GGA-PBEsol run on NaBaAgVSe4 [#82] finished: density of states within about 0.2 eV of the Fermi energy = 0.437 states/eV per atom, near-EF spin polarization = 99.92 %, largest on-site spin moment = 0.999 Bohr magnetons